## ScPtIn2 in Cmcm, #63
HISS results
density of states within about 0.4 eV of the Fermi level: 0.310 states/eV per atom

## Au8Ga2Sb in P-1, neutral Ga-on-Au antisite (11-fold site), 33-atom cell
DFT-HSE06 results
density of states within about 0.4 eV of the Fermi level: 0.246 states/eV per atom

## Co3Cu2Al2 in R3m
optB88-vdW results
density of states within about 0.4 eV of the Fermi level: 0.850 states/eV per atom
spin polarisation near the Fermi level: -46.70 %
largest spin moment on one atom: 1.639 μB

## HfTaTi2Se8 in Cm, #8, point defect Se_i⁰, 36 atoms/cell
HSE06+D3(BJ) results
density of states within about 0.4 eV of the Fermi level: 0.277 states/eV per atom

## TiVFeCo in F-43m, #216
DFT-r2SCAN results
remark: doubtful
density of states within about 0.4 eV of the Fermi level: 0.784 states/eV per atom
spin polarisation near the Fermi level: 52.68 %
largest spin moment on one atom: 1.628 μB

## Ag3Al in C2/m, #12
DFT-r2SCAN results
density of states within about 0.4 eV of the Fermi level: 0.268 states/eV per atom

## SrMgAlSn2 in I-4m2, #119, point defect Sn_i⁰, 45 atoms/cell
mTASK results
density of states within about 0.4 eV of the Fermi level: 0.250 states/eV per atom

## Ba6Ga2O in P21/c, #14, point defect Cs_Ba (site 1 of 3), 1 in every 24 substituted
DFT-r2SCAN results
density of states within about 0.4 eV of the Fermi level: 0.886 states/eV per atom